{"compound": "uncovered (111) face of rhodium", "system": "Cl atom (in Cl4Nb; bonded to Nb, and to Rh of the surface; one of 3 alike) of reacted NbCl5 (split into Cl4Nb (on Rh) and Cl (on Rh)), 1.01 nm⁻² coverage", "method": "r2SCAN on r2SCAN+rVV10 geometries", "remark": "other products may be lower", "ground-state Bader charge of Cl [e]": -0.50, "final-state Bader charge of Cl, including the core-hole charge [e]": -0.02, "adsorbate's uptake of Bader electrons in response to core ionisation (overstates the charge transfer)": 0.71, "difference between the highest and lowest initial-state Cl 2p3/2 shifts of like atoms [eV]": 0.24}
{"compound": "interstitial O in a-InGaZnO4 at a reduced density of 5.53 g/cm³", "system": "at a site where it rests at charge 0 as a peroxide ion, with O bonded to Zn at 2.06 Å, Ga at 2.23 Å, In at 2.43 Å, and O bonded to Zn at 2.03 Å, In at 2.19 Å", "method": "HSE06 (relaxed in HSE06)", "remark": "a learned potential made the glass; not checked against measurements, and a related check on crystals missed; one site in one model", "trap depth Ec − Et (−/2−) [eV]": 0.96, "trap level Et − Ev (−/2−) [eV]": 1.74}
{"compound": "an isolated pair of neutral He and B atoms", "system": "lowest electronic state found, classical scattering by the repulsive part of the potential, by centre-of-mass energy", "method": "scalar-relativistic ωB97M-V", "remark": "not checked against measurements", "transport cross-section σtr at E = 100 eV [Å²]": 0.571, "transport cross-section σtr at E = 300 eV [Å²]": 0.222, "transport cross-section σtr at E = 1000 eV [Å²]": 0.0548}
{"compound": "SiN:H (amorphous, H content 20 at.%, model Si44N62H26)", "system": "reaction Si-N + HF → Si-F + H-N of one molecule with one Si-N bond, single representative site, initially r(Si–N) = 1.76 Å, 4 N on the attacked Si, 3 Si on the leaving N, angles to the bond 120°/122°, final state (FS)", "method": "r2SCAN+rVV10", "remark": "the glass is a bond-switching model; other bonds change too; the attacked bond doesn't fully break", "Bader atomic charge Q of the attacked silicon centre [e]": 3.06, "Bader charge on the leaving N atom [e]": -2.00, "partial charge (Bader) on the molecule's F [e]": -0.88, "Bader charge of the transferred hydrogen [e]": 0.47}
{"compound": "zincblende BP", "system": "interstitial Ni, 1 × 10²⁰ neutral defects per cubic centimeter", "method": "HSE06 (partly with r2SCAN force constants) + T-matrix and Boltzmann transport", "remark": "the same calculation in r2SCAN missed its lab check", "κL (300 K, massless defect, IFC perturbation only) [W/m·K]": 266}
{"compound": "the gas-phase oxidative addition CuCl + CH3CH2I → Cu(C2H5)ClI", "method": "PW6B95-D3(BJ) on a saddle from the learned potential OrbMol-v2", "remark": "not checked against measurements; DFT didn't confirm this saddle; backside and radical paths weren't searched", "Eel(TS) − ΣE_el(isolated reactants) for the singlet path [kJ mol⁻¹]": -55.3}
{"compound": "methyl-terminated amorphous SiO2 with residual OH (2.8 Si-CH3 and 1.4 OH per nm²), a model of SiOCH", "system": "reaction AcOH → OAc* + H* (by O-H scission, opening one of the surface's Si-O bonds; AcOH = acetic acid), 1.45 nm² periodic slab, gas held at 10 Pa", "method": "transition-state theory on ωB97M-V//r2SCAN+rVV10", "remark": "r2SCAN+rVV10 missed its lab check on sticking probabilities; a lower, reacted state exists; one patch of a glass that a learned potential made; the product can fall back, so it assumes a further step that takes 1 s; the slab may have a lower form; with estimated vibrations", "log10 of the net rate per site in s⁻¹ at 150 °C, for this reaction in the absence of competing ones": -13.0, "log10 of the net rate per site in s⁻¹ at 250 °C, for this reaction in the absence of competing ones": -13.3, "log10 of the net rate per site in s⁻¹ at 350 °C, for this reaction in the absence of competing ones": -13.5, "log10 of the net rate per site in s⁻¹ at 450 °C, for this reaction in the absence of competing ones": -13.6}
{"compound": "tetragonal HfO2 in P42/nmc with Sn at 3.12% of the cation sites and uncompensated O vacancies at 1.56% of the O sites", "system": "fully relaxed Hf31SnO63 supercell, one special quasi-random structure", "method": "DFT (PBEsol)", "remark": "the same calculation in r2SCAN+rVV10 missed its lab check; the cell is held, and may deform if free; linear only in small fields; functionals disagree widely", "average clamped static dielectric constant": 115.1, "smallest principal component of the clamped static dielectric tensor": 19.6, "intermediate principal component of the static permittivity tensor (clamped)": 86.0, "maximum principal value of the clamped static dielectric tensor (constant strain)": 239.8}